First-principles data

tungsten digermanide, (101) slab, about 12 Å thick, with Al for the outermost Ge / PBEsol / electron work function: 4.44 eV
ordered In0.75Al0.25P(11-20) in R-3m, No. 166, 9.5 Å film / PBEsol / electron work function: 4.84 eV
RhNiP(10-10) in P-62m, No. 189, 15.3 Å film / r2SCAN+rVV10 / electron work function: 5.04 eV
Ti2WGe2(101) in P4/mbm, No. 127, 12.3 Å film / r2SCAN+SOC / electron work function: 4.02 eV